[DFT (r2SCAN)] Tl2Ra3O5Cl2 in I4/mmm, tetragonal: colour CIELAB (L*) = 45, colour CIELAB (a*) = -4, colour CIELAB (b*) = -1, colour CIELAB (C*) = 4
[DFT (r2SCAN)] La3Ag2Ga3 in Cmcm, orthorhombic: colour CIELAB (L*) = 79, colour CIELAB (a*) = -2, colour CIELAB (b*) = 4, colour CIELAB (C*) = 5